Compound; System; Functional; Remark; Distance between the attacked Si and the attacking H of the molecule [Å]
silicon-rich a-SiN:H ([H] = 13 at.%, cell composition Si52N56H16); reaction Si-H + H2 → Si-H + H2 of one molecule with one Si-H bond, at one 1.46 Å bond picked as typical, with the attacked Si bonded to 1 H, 2 N and 1 Si, and the leaving H to 1 Si, in the product; r2SCAN+rVV10; the glass is a bond-switching model; 1.46